With WC, we obtain for TaNbCo3Cu (R3m) a density of states within about 0.2 eV of the Fermi level of 1.222 states/eV per atom.